formula; space group; case; theory; result
BaNi8Al10; P4/mmm, #123; -; r2SCAN meta-GGA; magnetic moment 0.00 μB/atom
CuVO3; C2/c, #15; -; r2SCAN+U; "density ρ 4.51 g cm⁻³; energy relative to competing phases 53 meV atom⁻¹"
CeThO4; Pmmn; -; HSE06 hybrid DFT; calculated direct gap Eg^dir 3.58 eV
Pt2Cu3Be12Ge; Imm2, #44; -; r2SCAN meta-GGA; "density ρ 7.40 g cm⁻³; energy relative to competing phases 81 meV atom⁻¹; cohesive energy (E_coh) 4.30 eV per atom; DOS(EF) 0.15 per eV per atom"
Hf5As2N4; R-3m, #166; -; r2SCAN meta-GGA; magnetic moment 0.00 μB/atom
Mg11Zn4VSe16; I4/mmm; -; r2SCAN meta-GGA; cell volume per atom 20.0 Å3/atom
In3SbSe3; P3m1, #156; elements: metals; r2SCAN+rVV10; ΔE for the lowest-energy site swap of two unlike atoms 2.78 eV
Ba6AgS5; P-3m1, #164; -; r2SCAN+rVV10; magnetic moment 0.00 μB/atom
MnSnO4; Cmmm, #65; -; HSE06 (on a learned potential's structures, which DFT didn't relax again where its forces were small, with any size correction from that potential's own relaxations, and in HSE06's lattice); energy barrier for interstitial hydrogen migration in three dimensions with the HSE06 hybrid functional 1.67 eV
(311)-oriented LiLaPd6B surface; F-43m, #216; -; DFT (PBEsol); surface energy γ 1.57 J m-2
Sr4HfO6; R-3c, #167; -; r2SCAN meta-GGA; ΔHf -3.22 eV per atom
Ta21Se4S3; Cm; -; r2SCAN, for its lowest face; "E_surf 0.26 J m-2; Φ 3.48 eV"
H2SiCO; P-62m, #189; -; r2SCAN+rVV10; magnetic moment 0.00 μB/atom
(011)-oriented Sr3Cl2F4 surface; Amm2, #38; -; r2SCAN+rVV10; surface energy γ 0.63 J m-2
(0001)-oriented Pt2Ti4N3 surface; P-3m1, #164; slab: large; r2SCAN meta-GGA; "H adsorption energy (r2SCAN) -0.09 eV; r2SCAN Ead(OH) 0.63 eV; r2SCAN adsorption energy of H relative to that of OH -0.72 eV"
Bi2GeTeO8; P-1, #2; -; r2SCAN meta-GGA; "density ρ 8.42 g cm⁻³; energy relative to competing phases 23 meV atom⁻¹; cohesive energy (E_coh) 4.17 eV per atom"